DFT results

Q: What does DFT (PBE) give for tetragonal PtRb$_2$Cl$_4$ in P4/mmm, No. 123 (remark: doubtful)?
A: The hole effective mass (harmonic mean over directions) is 6.976 m_e.

Task: estimate the rev-vdW-DF2 result for orthorhombic Ti$_2$La$_2$O$_7$ in Cmc2$_1$, No. 36 (-2.25% biaxial strain in the (001) plane, other dimensions held).
Answer: hole effective mass (harmonic mean over directions) 2.163 m_e, ΔE vs. the undeformed cell 15.46 meV atom⁻¹ and average in-plane normal stress (+ tensile, − compressive) -9.126 GPa